First-principles data

scandium tin selenide Sc$_6$SnSe$_5$ (space group C2/m) by DFT (r2SCAN) -> electronic DOS in a window of about ±0.4 eV centered on the Fermi energy 0.543 states/eV per atom
tungsten molybdenum nitride W$_5$MoN$_6$ (space group P3m1), Ta$_{W}$ defect (site 5 of 5), site fraction 1/20 by hybrid DFT (HSE06) -> electronic DOS in a window of about ±0.4 eV centered on the Fermi energy 0.533 states/eV per atom
TiNb2Ge6 (space group C222) by HSE03 -> electronic DOS in a window of about ±0.4 eV centered on the Fermi energy 0.269 states/eV per atom
Sc$_2$SbTe (space group R-3m), neutral Te$_{Sc}$ defect, 28-atom simulation cell by r2SCAN+D3(BJ)-ATM -> electronic DOS in a window of about ±0.4 eV centered on the Fermi energy 0.430 states/eV per atom
MgZr$_3$Pt$_2$PdAl$_2$ (space group Cm) by r2SCAN+SOC -> electronic DOS in a window of about ±0.4 eV centered on the Fermi energy 0.522 states/eV per atom
InAl5N4P2 (space group Cm) by BEEF-vdW -> electronic DOS in a window of about ±0.4 eV centered on the Fermi energy 0.043 states/eV per atom
L12 AuCu$_3$ (space group Pm-3m), Sc$_{Au}$ defect, site fraction 1/8 by hybrid DFT (HSE06) -> electronic DOS in a window of about ±0.4 eV centered on the Fermi energy 0.246 states/eV per atom
vanadium ruthenium silicide V$_5$Ru$_6$Si (space group Cmmm), neutral v$_{V}$ defect (next to 8 Ru and 6 V), 36-atom simulation cell by optB86b-vdW -> electronic DOS in a window of about ±0.4 eV centered on the Fermi energy 0.952 states/eV per atom
magnesium lanthanum nickel germanide MgLa$_2$Ni$_4$Ge$_3$ (space group P-4m2) by DFT-PBEsol -> electronic DOS in a window of about ±0.4 eV centered on the Fermi energy 0.719 states/eV per atom
yttrium germanide Y$_5$Ge$_3$ (space group P6$_3$/mcm) by vdW-DF2 -> electronic DOS in a window of about ±0.4 eV centered on the Fermi energy 0.620 states/eV per atom
Ni-Co compound NiCo$_3$ (space group Pm-3m) by DFT (LDA) -> electronic DOS in a window of about ±0.4 eV centered on the Fermi energy 1.181 states/eV per atom, spin polarization ratio near the Fermi energy -57.76 %, largest local spin magnetic moment μ$_{spin}$ 1.621 μ_B
Nb5Si3 (space group Fmmm), Cr substituting for Si (9-fold site), 1 in 12 by r2SCAN+rVV10 -> electronic DOS in a window of about ±0.4 eV centered on the Fermi energy 0.462 states/eV per atom